DFT results

Q: What does ωB97M-V/SMD//B3LYP-D4 give for the aqueous cleavage of the Si-N bond of Si(NH2)2F-NHSiH3 (a cluster model of silicon nitride) by HF (6 further explicit waters, etchant at 1 mol/L, associative path) (remark: this method missed its lab check)?
A: The electronic energy of the sixth intermediate relative to the separated reactants (adduct) is -130.3 kJ/mol, the electronic energy of the seventh transition state relative to the separated reactants (Si-N breaks) is -111.8 kJ/mol and the product complex (PC) electronic energy relative to infinitely separated reactants is -189.2 kJ/mol.

Task: estimate the ωB97M-V/SMD//B3LYP-D4 result for the aqueous cleavage of the Si-N bond of Si(NH2)2F-NHSiH3 (a cluster model of silicon nitride) by water (helped by H3PO4) (3 further explicit waters, etchant at 1 mol/L, associative path) (remark: this method missed its lab check).
Answer: electronic energy of the sixth intermediate relative to the separated reactants (adduct) -127.4 kJ/mol, electronic energy of the seventh transition state relative to the separated reactants (2 H transfers) -117.3 kJ/mol, electronic energy of the seventh intermediate relative to the separated reactants (adduct) -172.9 kJ/mol, electronic energy of the eighth transition state relative to the separated reactants (Si-N breaks) -128.9 kJ/mol and product complex (PC) electronic energy relative to infinitely separated reactants -166.1 kJ/mol